HSE06 hybrid DFT run on trigonal Co2Al2Si (#164), +1% uniaxial strain along [0001] (remark: without LO-TO splitting) finished: highest zone-center phonon frequency = 391 cm-1